Calculated properties

Na5Co2S4Br (I4mm) was studied in HSE06, where its computed least direct gap equals 3.70 eV.

AuNSr2 (R3m) was studied in HSE06, where its computed least direct gap equals 1.29 eV, its computed band gap with spin-orbit coupling equals 1.09 eV and its computed least direct gap with spin-orbit coupling equals 1.20 eV.

KO4Pt2Rb (Amm2) was studied in HSE06, where its computed least direct gap equals 1.34 eV.

Within r²SCAN+rVV10, AtBr2Tl (R-3m) is found to have a computed least direct gap of 1.85 eV, a computed band gap with spin-orbit coupling of 0.98 eV and a computed least direct gap with spin-orbit coupling of 1.76 eV.